crystal  symmetry  functional  Sc 3d orbital occupancy per atom  normalized first moment of the occupied Sc 3d projected density of states about EF [eV]  S 3p orbital occupancy per atom  normalized first moment of the occupied S 3p projected density of states about EF [eV]
Sc5S2  C2/c  DFT (r2SCAN)  1.9  -1.43  4.7  -5.50